Calculated properties

According to HSE06, CaCrB3O7 [Cmme, No. 67] has an electronic permittivity of 3.36, a refractive index of 1.83, a birefringence of 0.126, a reflectance below the gap of 0.086 and an electronic polarisability of 11.0 Å³ per formula unit.
According to r2SCAN, SrZnAsF [P4/nmm, No. 129] has an electronic permittivity of 6.84, an ionic permittivity of 8.90, a refractive index of 2.62, a birefringence of 0.675, a reflectance below the gap of 0.200 and an electronic polarisability of 12.1 Å³ per formula unit.
At the HSE06 level, Cd2TeS [I-42d] shows an electronic permittivity of 6.21, a refractive index of 2.49, a birefringence of 0.016, a reflectance below the gap of 0.183 and an electronic polarisability of 17.8 Å³ per formula unit.
According to r2SCAN+U and PBEsol+U, Cu2FeSn3S8 [R-3m, No. 166] has an electronic permittivity of 11.7, an ionic permittivity of 4.98, a refractive index of 3.42, a birefringence of 0.047, a reflectance below the gap of 0.299 and an electronic polarisability of 52.3 Å³ per formula unit.
At the HSE06 level, TlScMo2O8 [P-3m1] shows an electronic permittivity of 3.24, a refractive index of 1.80, a birefringence of 0.075, a reflectance below the gap of 0.082 and an electronic polarisability of 22.2 Å³ per formula unit.
According to HSE06, Mg2HfO4 [C2/m] has an electronic permittivity of 3.07, a refractive index of 1.75, a birefringence of 0.162, a reflectance below the gap of 0.075 and an electronic polarisability of 8.69 Å³ per formula unit.
According to r2SCAN and r2SCAN+rVV10, 6R-PbI2 [R-3m] has an electronic permittivity of 5.50, an ionic permittivity of 10.3, a refractive index of 2.35, a birefringence of 0.310, a reflectance below the gap of 0.162 and an electronic polarisability of 18.3 Å³ per formula unit. Experiment gives PbI2 (2H, P-3m1) an electronic permittivity of 6.1 (in the basal plane). Experiment gives PbI2 (P-3m1) a refractive index of 2.7.
At the r2SCAN and r2SCAN+rVV10 level, YInS2 [R3m, No. 160] shows an electronic permittivity of 7.98, an ionic permittivity of 31.9, a refractive index of 2.82, a birefringence of 0.177, a reflectance below the gap of 0.228 and an electronic polarisability of 17.0 Å³ per formula unit.
At the HSE06 level, orthorhombic silicon diarsenide [Pbam, No. 55] shows an electronic permittivity of 9.96, a refractive index of 3.16, a birefringence of 0.471, a reflectance below the gap of 0.269 and an electronic polarisability of 12.5 Å³ per formula unit.
According to r2SCAN, BaSr2TiO5 [Immm, No. 71] has an electronic permittivity of 4.30, an ionic permittivity of 43.4, a refractive index of 2.07, a birefringence of 0.075, a reflectance below the gap of 0.122 and an electronic polarisability of 17.0 Å³ per formula unit.
According to r2SCAN and HSE06, CuGaF5 [Immm] (remark: has imaginary modes) has an electronic permittivity of 2.22, a refractive index of 1.49, a birefringence of 0.038, a reflectance below the gap of 0.039, an electronic polarisability of 5.92 Å³ per formula unit and a highest polar longitudinal frequency of 731 cm-1.
According to HSE06, trirutile cobalt tantalate has an electronic permittivity of 4.81, a refractive index of 2.19, a birefringence of 0.080, a reflectance below the gap of 0.140 and an electronic polarisability of 13.8 Å³ per formula unit.
According to r2SCAN, MgNH [P6/m] has an electronic permittivity of 3.01, an ionic permittivity of 3.69, a refractive index of 1.74, a birefringence of 0.058, a reflectance below the gap of 0.072 and an electronic polarisability of 3.40 Å³ per formula unit.
According to HSE06, TiV7O12 [P1, No. 1] has an electronic permittivity of 8.64, a refractive index of 2.94, a birefringence of 0.821, a reflectance below the gap of 0.242 and an electronic polarisability of 35.0 Å³ per formula unit.
According to HSE06, NiGeO3 [Pmma, No. 51] has an electronic permittivity of 3.72, a refractive index of 1.93, a birefringence of 0.068, a reflectance below the gap of 0.101 and an electronic polarisability of 6.28 Å³ per formula unit.
At the r2SCAN level, dicalcium aluminate (Ca2Al2O5) [Fmmm, No. 69] shows an electronic permittivity of 3.20, an ionic permittivity of 7.61, a refractive index of 1.79, a birefringence of 0.023, a reflectance below the gap of 0.080 and an electronic polarisability of 10.3 Å³ per formula unit.
According to r2SCAN+U and HSE06, NaVH3BP2O10 [C2/c, No. 15] (remark: has imaginary modes) has an electronic permittivity of 2.71, a refractive index of 1.65, a birefringence of 0.066, a reflectance below the gap of 0.059, an electronic polarisability of 15.2 Å³ per formula unit and a highest polar longitudinal frequency of 3589 cm-1.
According to HSE06, CuCr(PO4)2 [P21/m] has an electronic permittivity of 9.26, a refractive index of 3.04, a birefringence of 1.026, a reflectance below the gap of 0.255 and an electronic polarisability of 22.3 Å³ per formula unit.
At the r2SCAN level, lead tellurite (PbTeO3) [P41, No. 76] shows an electronic permittivity of 4.94, an ionic permittivity of 18.9, a refractive index of 2.22, a birefringence of 0.042, a reflectance below the gap of 0.144 and an electronic polarisability of 11.7 Å³ per formula unit. In the lab, PbTeO3 (plumbotellurite, α, orthorhombic) shows a refractive index of 2.23 (at 589 nm).
At the HSE06 level, Ga3AsSe3 [Cm, No. 8] shows an electronic permittivity of 7.54, a refractive index of 2.75, a birefringence of 0.052, a reflectance below the gap of 0.217 and an electronic polarisability of 27.6 Å³ per formula unit.
According to HSE06, Ni2In-type Rb2S [P63/mmc] has an electronic permittivity of 3.50, a refractive index of 1.87, a birefringence of 0.044, a reflectance below the gap of 0.092 and an electronic polarisability of 10.3 Å³ per formula unit.
At the r2SCAN level, tetragonal spinel lithium zinc niobate [P4322, No. 95] shows an electronic permittivity of 4.22, an ionic permittivity of 12.0, a refractive index of 2.05, a birefringence of 0.045, a reflectance below the gap of 0.119 and an electronic polarisability of 9.52 Å³ per formula unit.
According to r2SCAN and r2SCAN+rVV10, Rb3BS3 [P21/c, No. 14] has an electronic permittivity of 3.19, an ionic permittivity of 3.37, a refractive index of 1.79, a birefringence of 0.077, a reflectance below the gap of 0.080 and an electronic polarisability of 20.5 Å³ per formula unit.
According to r2SCAN, CsK(ClO4)2 [R-3m, No. 166] has an electronic permittivity of 2.18, a refractive index of 1.48, a birefringence of 0.006, a reflectance below the gap of 0.037, an electronic polarisability of 13.9 Å³ per formula unit and a highest polar longitudinal frequency of 1178 cm-1.